DFT results

We ran r2SCAN meta-GGA on RuAl (Pm-3m) (under uniaxial strain perpendicular to (100), in-plane lattice parameters fixed) (remark: run without spin, though a magnetic state lies lower at the highest stress; past the first instability in r2SCAN) and found that its volume change (at 18% tensile strain) is 18.0 %, its volume change (at 21% tensile strain) is 21.0 %, its volume change (at 24% tensile strain) is 24.0 %, its volume change (at 27% tensile strain) is 27.0 % and its volume change (at 30% tensile strain) is 30.0 %.